Computed values

With DFT-LDA, we obtain for InCoMn2N (P4/mmm) a net magnetization of 0.53 Bohr magnetons per atom.